triclinic ordered SrHf<sub>0.75</sub>Ti<sub>0.25</sub>O<sub>3</sub> (P-1), O-site N (site 5 of 6), 1 in every 24 substituted
functional: HSE06 hybrid DFT
remark: doubtful: it includes the strain energy of another functional's geometry
energy of substitution: 5.67 eV

trigonal Nb<sub>2</sub>MoSe<sub>2</sub>Te<sub>4</sub> (P3m1), Te-site Sb (site 3 of 4), 1 in every 16 substituted
functional: rVV10
energy of substitution: 0.85 eV

cubic MgPtCu<sub>4</sub> (F-43m), Mg-site In, 1 in every 4 substituted
functional: PET-OMat-S (machine-learned potential)
energy of substitution: 0.75 eV

Cs3RbCd2Pb2 (Pm), Tl substituting for Pb (site 2 of 2), 1 in 8
functional: r2SCAN+rVV10
energy of substitution: 0.79 eV

orthorhombic ordered AlP<sub>0.25</sub>As<sub>0.25</sub>Sb<sub>0.5</sub> (Amm2), P-site Se, 1 in every 4 substituted
functional: r2SCAN meta-GGA
remark: doubtful
energy of substitution: 0.53 eV

cubic Mo<sub>3</sub>Ir (Pm-3n), Ir-site Pt, 1 in every 8 substituted
functional: DFT (PBEsol)
energy of substitution: -0.06 eV

tetragonal Cu<sub>2</sub>ZnI<sub>4</sub> (I-42m), Cu-site Cd, 1 in every 10 substituted
functional: HSE06 hybrid DFT
remark: doubtful: it includes the strain energy of another functional's geometry
energy of substitution: 1.03 eV

trigonal YSc<sub>3</sub>In<sub>2</sub>N<sub>6</sub> (P-3m1), In-site Ge, 1 in every 8 substituted
functional: r2SCAN+SOC
remark: doubtful: it includes the strain energy of another functional's geometry
energy of substitution: 1.66 eV

rhombohedral Bi2Se3 (R-3m), V substituting for Bi, 1 in 14
functional: MACE-MPA-0 (machine-learned potential)
remark: doubtful: it includes the strain energy of another functional's geometry
energy of substitution: -0.03 eV

Nb10Ga6C (P-31m), Sn substituting for Ga, 1 in 12
functional: DFT (PBEsol)
energy of substitution: 0.51 eV

Sc5Te3 (P-31m), Lu substituting for Sc (5-fold site), 1 in 30
functional: PET-OMat-S (machine-learned potential)
energy of substitution: 0.04 eV

cubic Ti<sub>3</sub>Sn (Pm-3m), Sn-site Sb, 1 in every 8 substituted
functional: SevenNet-0 (machine-learned potential)
energy of substitution: -0.32 eV

cubic Ir<sub>3</sub>Sn<sub>7</sub> (Im-3m), Ir-site Fe, 1 in every 12 substituted
functional: r2SCAN+rVV10
energy of substitution: 1.52 eV

orthorhombic ScAlTiO<sub>5</sub> (Cmc2<sub>1</sub>), O-site F (site 4 of 5), 1 in every 30 substituted
functional: r2SCAN meta-GGA
energy of substitution: 0.02 eV

orthorhombic ZrNiB<sub>4</sub> (Cmmm), Ni-site Pt, 1 in every 4 substituted
functional: HSE06 hybrid DFT
energy of substitution: 0.81 eV

trigonal Bi<sub>2</sub>Te (P-3m1), Bi-site Sn (site 2 of 3), 1 in every 24 substituted
functional: MACE-MPA-0+D3(BJ) (machine-learned potential)
energy of substitution: -0.26 eV